Simulation summary

CrWFe₁₀ (Cm) | r2SCAN meta-GGA | electronic density of states near the Fermi level (within about 0.4 eV): 1.250 states/eV per atom